iron (Im-3m), in shear on (112) along [-1-11], other stresses relaxed; PBEsol; magnetic moment (per 1-atom cell, at 0% shear strain): 2.1 μB; magnetic moment (per 1-atom cell, at 1.4% shear strain): 2.1 μB; magnetic moment (per 1-atom cell, at 3.5% shear strain): 2.1 μB; magnetic moment (per 1-atom cell, at 7% shear strain): 2.11 μB; magnetic moment (per 1-atom cell, at 10.5% shear strain): 2.13 μB; magnetic moment (per 1-atom cell, at 14% shear strain): 2.16 μB
Ge(111), with one Cl on each top Ge atom, etch step (*Ge)3GeCl + H(g) → (*Ge)2GeHCl + *Ge• (H• breaking the Ge-Ge back bond), 1.25 nm² cell; rev-vdW-DF2//r2SCAN+rVV10 (remark: r2SCAN+rVV10 missed its lab check on barriers; its electronic state is in doubt; semilocal DFT tends to lower or remove radicals' barriers; the saddle may be that of another motion); reverse barrier: 0.97 eV
Heusler InNi2Sc; RPBE + Boltzmann transport (remark: the same calculation in r2SCAN missed its lab check); electron mean free path at 295 K, as ρλ over the phonon-limited resistivity: 6.25 nm; current-weighted electron mean free path at 295 K: 6.78 nm
complex between the products AlH(CH3)2 and Si(CH3)(NH2)3 of the gas-phase reaction of Al(CH3)3 with SiH(NH2)3, singlet; second reactant: a molecular model of a hydride on nitride; surface modeled: silicon nitride; ωB97X-D3(BJ); Al-C distance (bond that the reaction breaks): 3.65 Å; Al-C Mayer bond order (bond that the reaction breaks): 0.00; Si-H distance (bond that the reaction breaks): 3.14 Å; Si-H Mayer bond order (bond that the reaction breaks): 0.03; Al-H distance (bond that the reaction forms): 1.62 Å; Al-H Mayer bond order (bond that the reaction forms): 0.89